Computed values

formula  space group  theory  result
CaBi4Cu3O12  Im-3  r2SCAN+U  Cu–O nearest-neighbor distance 1.98 angstrom; Bi–O nearest-neighbor distance 2.21 angstrom; Ca–O nearest-neighbor distance 2.85 angstrom
niobium carbide  P63/mmc  r2SCAN  Nb–C nearest-neighbor distance 2.22 angstrom
Ba4In3Ga  Pmm2  r2SCAN  In–Ga nearest-neighbor distance 3.03 angstrom; In–In nearest-neighbor distance 3.07 angstrom; Ba–Ga nearest-neighbor distance 3.58 angstrom; Ba–In nearest-neighbor distance 3.59 angstrom
Sr2Cu3P4  Ibam  r2SCAN  P–P nearest-neighbor distance 2.23 angstrom; Cu–P nearest-neighbor distance 2.32 angstrom; Sr–P nearest-neighbor distance 3.10 angstrom
Lu2Ni12As7  P-6  r2SCAN  Ni–As nearest-neighbor distance 2.25 angstrom; Lu–As nearest-neighbor distance 2.92 angstrom
Zr2Pd9Bi  P4/mmm  r2SCAN  Zr–Pd nearest-neighbor distance 2.79 angstrom; Pd–Pd nearest-neighbor distance 2.80 angstrom; Pd–Bi nearest-neighbor distance 2.84 angstrom
TiRuAl2  F-43m  r2SCAN  Ru–Al nearest-neighbor distance 2.65 angstrom; Ti–Al nearest-neighbor distance 2.65 angstrom; Ti–Ru nearest-neighbor distance 2.65 angstrom
RbDy(CO3)2  C2/c  r2SCAN  C–O nearest-neighbor distance 1.26 angstrom; Dy–O nearest-neighbor distance 2.29 angstrom; Rb–O nearest-neighbor distance 2.85 angstrom
Zr5Rh6In  Immm  r2SCAN  Zr–Rh nearest-neighbor distance 2.77 angstrom; Rh–In nearest-neighbor distance 2.87 angstrom
barium tartrate  P212121  r2SCAN+rVV10  H–O nearest-neighbor distance 1.00 angstrom; H–C nearest-neighbor distance 1.10 angstrom; C–O nearest-neighbor distance 1.25 angstrom; Ba–O nearest-neighbor distance 2.75 angstrom
Sc3BC3  P4/mmm  r2SCAN  B–C nearest-neighbor distance 1.45 angstrom; Sc–C nearest-neighbor distance 2.17 angstrom
Na3PtSc3O8  R-3m  r2SCAN  Pt–O nearest-neighbor distance 2.06 angstrom; Sc–O nearest-neighbor distance 2.11 angstrom; Na–O nearest-neighbor distance 2.41 angstrom